compound & system & theory & remark & result \\
\hline
(Sr, Zr) co-substituted perovskite CaTiO$_3$ (6 Sr on Ca sites and 6 Zr on Ti sites per 8 formula units) & one quasirandom arrangement, vanishing stress tensor, sp. gr. P1 & HSE06 on r2SCAN+rVV10 geometries & not checked against measurements & calculated band gap 4.69 eV \\
Ca-doped polar orthorhombic HfO$_2$ (Pca2₁) with Ca on 6.25% of cation sites and charge-compensating vacancies on 3.12% of O sites & (001)-oriented film at -2% epitaxial strain, biaxial, one Hf$_{30}$Ca$_2$O$_{62}$ special quasirandom structure, uniform switching in which polar layers become spacers and vice versa & HSE06 on r2SCAN+rVV10 geometries & - & calculated band gap (at the transition state) 5.45 eV \\
aluminum- and yttrium-doped Pca2_1 HfO$_2$ with the two dopants on 3.12% and 3.12% of the cation sites respectively and 1.56% of the O sites vacant for charge compensation & zero pressure, single Hf$_{30}$AlYO$_{63}$ SQS realization, uniform (no nucleation or domain walls) switching via Pbcm with through-plane O displacement past the cations & HSE06 on r2SCAN+rVV10 geometries & - & calculated band gap (at the transition state) 5.24 eV \\
a parallel bilayer of WSi2N4 in AbBcBbA BcCaCcB stacking & under a vertical pressure of 4 GPa, sites lettered from the bottom, anions in capitals & DFT (LDA) & not checked against measurements & calculated band gap 1.70 eV \\
La/P co-substituted HfO$_2$ (monoclinic, P21/c) with cation fractions of 3.12% and 3.12%, respectively & σ = 0, single SQS configuration, Hf$_{30}$LaPO$_{64}$ & HSE06 on r2SCAN+rVV10 geometries & not checked against measurements & calculated band gap (counting any defect levels) 5.90 eV \\
FE-phase HfO$_2$ (Pca21) with [Y] = 6.25% of cation sites, compensating [V_O] = 1.56% of O sites and the dopants filling consecutive cation c-planes one by one & stress-free Hf$_{30}$Y$_2$O$_{63}$ supercell, lowest-barrier unconstrained polarization reversal pathway found in 32 f.u. & HSE06 on r2SCAN+rVV10 geometries & - & calculated band gap (at the transition state) 5.48 eV \\
wurtzite ZnO with Be on 8.33% of the cation sites & (0001) film at -1% biaxial strain, one quasi-random Zn44Be4O48 cell, lowest unconstrained path found for polarization reversal in 48 formula units & HSE06 on r2SCAN+rVV10 geometries & - & calculated band gap (at the transition state) 2.78 eV \\
rock salt Al0.67Sc0.33N with Hf on 8.33% of the cation sites and C on 8.33% of the anion sites & stress-free, one quasi-random Al28Sc16Hf4C4N44 cell & HSE06 on r2SCAN+rVV10 geometries & this method missed its lab check & calculated band gap (counting any defect levels) 1.57 eV \\
polar Pca2₁ orthorhombic Hf$_{0.5}$Zr$_{0.5}$O$_2$ & in-plane lattice fixed to the polar phase's (011) plane at +2% biaxial strain, most stable orientation of this phase, one Hf$_{16}$Zr$_{16}$O$_{64}$ special quasirandom structure & HSE06 on r2SCAN+rVV10 geometries & not checked against measurements & calculated band gap 5.67 eV \\
wurtzite-type GaN with zinc substituted on 16.7% and germanium on 16.7% of the cation sites & zero stress, single Ga$_{32}$Zn$_8$Ge$_8$N$_{48}$ SQS, lowest-energy unconstrained switching path found, 48 f.u. reversed & HSE06 on r2SCAN+rVV10 geometries & - & calculated band gap (at the transition state) 2.11 eV \\
Y-doped wurtzite Zn$_{0.67}$Mg$_{0.33}$O with Y on 12.5% of cation sites and charge-compensating vacancies on 6.25% of cation sites & σ = 0, single SQS configuration, Zn$_{23}$Mg$_{16}$Y$_6$O$_{48}$ & HSE06 on r2SCAN+rVV10 geometries & this method missed its lab check & calculated band gap (counting any defect levels) 3.44 eV \\
Sr/Mo co-substituted Pca2₁ HfO$_2$ (Sr on 3.12% of cation sites, Mo on 3.12% of cation sites) & zero stress, single Hf$_{30}$SrMoO$_{64}$ SQS, lowest-energy unconstrained switching path found, 32 f.u. reversed & HSE06 on r2SCAN+rVV10 geometries & - & calculated band gap (at the transition state) 3.66 eV \\
Ca/Ta co-substituted Pca2₁ Hf$_{0.5}$Zr$_{0.5}$O$_2$ (Ca on 3.12% of cation sites, Ta on 6.25% of cation sites) & zero stress, single Zr$_{15}$Hf$_{14}$Ta$_2$CaO$_{64}$ SQS, lowest-energy unconstrained switching path found, 32 f.u. reversed & HSE06 on r2SCAN+rVV10 geometries & - & calculated band gap (at the transition state) 5.39 eV \\
Be-doped zincblende AlN (18.8% cation substitution) with charge-compensating vacancies on 6.25% of the N sites & σ = 0, single SQS configuration, Al$_{39}$Be$_9$N$_{45}$ & DFT (r2SCAN) & the same calculation in HSE06 missed its lab check & calculated band gap (counting any defect levels) 2.11 eV \\
planar-constrained hexagonal h-AlN with 4.17% of the cations replaced by Li and 4.17% by P & σ = 0, single SQS configuration, Al$_{44}$Li$_2$P$_2$N$_{48}$ & HSE06 on r2SCAN+rVV10 geometries & this method missed its lab check & calculated band gap (counting any defect levels) 3.75 eV \\
rutile TiO2 with 1 Dy for Ti and 1 Ta for Ti in 16 formula units & lowest arrangement found, stress-free, space group Cm & DFT (LDA) & not checked against measurements; the rutile cell can't hold a distortion that may lower it; 4f levels left out & calculated band gap 1.79 eV \\
selenium-substituted ZnO in the layered hexagonal structure held planar, with 4.17% of anion sites occupied by Se & unstrained Zn$_{48}$O$_{46}$Se$_2$ supercell & r2SCAN+rVV10 & the same calculation in HSE06 missed its lab check & calculated band gap (counting any defect levels) 1.14 eV \\
tetragonal (P42/nmc) Hf0.25Zr0.75O2 with Ti on 3.12% of the cation sites & stress-free, one quasi-random Zr24Hf7TiO64 cell & DFT (PBEsol) & not checked against measurements & calculated band gap (counting any defect levels) 3.50 eV \\
heterobilayer of SnSSe over GaSe, AbbA CbA stacked, with the SnSSe layer's S, Sn and Se planes in that order going up & site order bottom to top, uppercase = anion, coherently strained layers & HSE06 on r2SCAN+rVV10 geometries & not checked against measurements & calculated band gap 1.09 eV \\
bilayer of α-In2Se3-type Ga2Te3 (fourfold side up) on α-In2Se3-type Ga2Te3 (fourfold side down) in AbBcA BcAaB stacking & stacking listed bottom to top, anions in uppercase & optB86b-vdW & not checked against measurements; rough, as the gap is nearly or fully closed; a layer's own planes slip at some shifts, so it may keep its form only by symmetry; a negative gap means that bands overlap & calculated band gap -0.01 eV \\
parallel bilayer of GaSe-type AlSe on GaSe in AbbA BccB stacking & site order bottom to top, uppercase = anion, coherently strained layers & HSE06 on r2SCAN+rVV10 geometries & not checked against measurements & calculated band gap 2.30 eV \\
rock salt GaN with Mg on 4.17% of the cation sites and Ta on 2.08% of the cation sites & stress-free, one quasi-random Ga45Mg2TaN48 cell & HSE06 on r2SCAN+rVV10 geometries & this method missed its lab check & calculated band gap (counting any defect levels) 1.93 eV \\
Ga-doped polar orthorhombic ZrO$_2$ (Pca2₁) with Ga on 6.25% of cation sites and charge-compensating vacancies on 1.56% of O sites & (111)-oriented film at +1% epitaxial strain, biaxial, one Zr$_{30}$Ga$_2$O$_{63}$ special quasirandom structure, uniform switching in which polar layers become spacers and vice versa & HSE06 on r2SCAN+rVV10 geometries & - & calculated band gap (at the transition state) 5.20 eV \\
rs-ZnO with 8.33 cation% Co & σ = 0, single SQS configuration, Zn$_{44}$Co$_4$O$_{48}$ & DFT (PBEsol) & the same calculation in HSE06 missed its lab check & calculated band gap (counting any defect levels) 0.00 eV \\